compound  symmetry  method  remark  result
TaS4  No. 124  PET-OMAD-S (machine-learned potential)  -  bulk modulus 64 GPa
Hf2VSe4Te2  No. 156  optB88-vdW  doubtful: it includes the strain energy of another functional's geometry  enthalpy of formation -1.0 eV atom⁻¹
Sc3Co6ZnIn2  No. 12  PET-OMat-S (machine-learned potential)  -  lowest optical phonon frequency at Γ (imaginary shown as negative) 73.66 cm-1
CsRbK2I4  No. 10  HSE  -  calculated energy gap 4.8 eV